| compound | system | functional | remark | result |
|---|---|---|---|---|
| Y2O3 (amorphous) | one H2 molecule, at one cell's bottleneck, in a ring of 4 Y and 4 O atoms, centred 1 Å from the nearest atom of the undisturbed glass, closest contact H to O 1.61 Å | r2SCAN+rVV10 | a learned potential made the glass; bonds of the glass change; for the intact gas, which may also react with the glass | hop distance over the barrier 2.0 Å; largest net host-atom displacement for the hop across the barrier 0.7 Å; single-hop migration barrier from the shallower site (coarser settings) 0.33 eV; single-hop migration barrier from the deeper site (coarser settings) 0.57 eV |
| low-cristobalite SiO2 (101) facet terminated by single silanols at 4.9/nm² | O atom (in C4H13N2O3Si; bonded to 2 O) of the adsorbed product of the step O-SiH(NMe2)2* + O3 → O-Si(NMe2)2(OOOH)* (earlier: SiH(NMe2)3 binds at O-H and loses NMe2 as HNMe2), areal coverage of 0.61 per square nanometer | r2SCAN on r2SCAN+rVV10 geometries | the product may have lower forms; less sure, as electrons probably drifted into a level that the hole pulls down | net Bader charge of the core-ionized oxygen atom, core-hole charge included 0.02 e; core-hole-induced increase in the adsorbate's Bader electron count (overestimates CT) 0.13 |
| a-Al2O3/a-InGaZn4O7 stack | added N atom (bonded to 2 O at 1.33 to 1.34 Å and 1 Zn at 2.04 Å; 1.6 Å into the amorphous InGaZn4O7 from the interface) at N on O's site with added H (charge +5; spin moment 1 μB; 1.1 Å into the amorphous InGaZn4O7 from the interface) in a stack | HSE06 | one small model of the interface; includes a wider rearrangement of the stack; atoms move off their sites | ground-state IAO charge of N -0.02 e |
| cleavage of the Al–EtCp bond in adsorbed Al(CH3CH(CH2)CH3)2(EtCp) to give Al(CH3CH(CH2)CH3)2* + EtCp* on RuAl(100), Al-terminated | - | optB88-vdW//rev-vdW-DF2 | the same calculation in rev-vdW-DF2 missed its lab check; an adsorbate's ring lies on the surface, and has nearly left its metal; no saddle, and the path may rise further; the top lies below the separated reactants or products | energy barrier of the proposed pathway from the adsorbed reactant 0.05 eV |
| SiO2 on Si(001) under 1.5% in-plane biaxial tension | Si atom (bonded to 3 Si at 2.36 to 2.49 Å; 2.1 Å from the defect's centre; 8.6 Å into the Si from the interface) at a Si vacancy (charge 0; 7.6 Å into the Si from the interface) in a stack | HSE06 | one small model of the interface | ground-state IAO charge of Si 0.00 e |
| F⁻ attack, with NH4⁺, on the Si-Si bond of Si(OH)F-Si in water, at an edge site of a ten-atom Si cluster capped with H that models a Si(100) surface | extra explicit H2O: 3, etchant: 1 mol/L, preassociated, mechanism: associative | r2SCAN-D4/SMD//B3LYP-D4 | this method missed its lab check; in ωB97M-V/SMD it lies below a neighboring minimum, so is no barrier from that side | Gibbs energy of activation Δ‡G for TS1 measured from the isolated reactants (formation of the Si-F bond, 25 °C) 18.3 kJ mol⁻¹ |
| germanium-I | substitutional Cd dopant (CdGe), at the measured lattice, charge -1, spin 1/2, about Cs symmetry, nucleus: Ge with 4 Ge at 2.45 Å, 3.93 Å from the atom with the most spin, mean of 2 alike | HSE06 | probably depends on the cell's size; sensitive to the k-mesh; the isotropic part lacks core polarization | germanium-73 hyperfine tensor eigenvalue closest to zero -1.82 MHz; ⁷³Ge A-tensor principal component (second largest in magnitude) -2.01 MHz; principal component of A(⁷³Ge) with the largest absolute value -8.62 MHz |
| lutetium-doped ZrO2 in the polar Pca2_1 phase, Lu on 6.25% of cation sites with compensating V_O on 1.56% of O sites | (111) film, equibiaxial strain 0%, one SQS realization (Zr30Lu2O63), lowest unconstrained path found for polarization switching in 32 f.u. | r²SCAN | not checked against measurements | energy barrier for polarization reversal 28.2 meV per formula unit |